Calculated properties

Within B3LYP-D4/C-PCM, the third transition state in the aqueous oxidation of the Si-Sb bond of SiH2(OH)-SbH2 (a cluster model of antimony-doped silicon) by H2O2 with NH3 (3 further explicit waters, etchant at 1 mol/L, its parts already together, multistep oxidation; at this point: Sb-O forms, O-O breaks and H transfer) is found to have a Si-Sb distance (bond to the leaving group) of 3.420 Å and a magnitude of the imaginary frequency of 132 cm-1. Within B3LYP-D4/C-PCM, the third transition state in the aqueous cleavage of the Si-Sb bond of Si(OH)3-SbH2 (a cluster model of antimony-doped silicon) by OH⁻ (3 further explicit waters, etchant at 1 mol/L, associative path; at this point: H transfer) is found to have a Si-Sb distance (bond to the leaving group) of 4.197 Å and a magnitude of the imaginary frequency of 1185 cm-1.